{"compound": "BaGaON", "space_group": "Pca2_1", "method": "DFT (r2SCAN)", "remark": "signs depend on the cell's orientation", "lattice-mediated part of the Pockels coefficient r33 [pm/V]": 1.33, "lattice-mediated part of the Pockels coefficient r42 [pm/V]": -1.68, "lattice-mediated part of the Pockels coefficient r13 [pm/V]": -0.51, "lattice-mediated part of the Pockels coefficient r23 [pm/V]": -0.05, "lattice-mediated part of the Pockels coefficient r51 [pm/V]": 0.03}